Computed values

Calculations on a free-standing 2D crystal of monoclinic VMgI4 (space group P2/m) (1 ML) with HISS yield a calculated bandgap of 4.5 eV.

Calculations on a sheet of ScSeCl (space group Pmmn) (3 layers) with HISS yield an average electron effective mass of 2.86 m₀.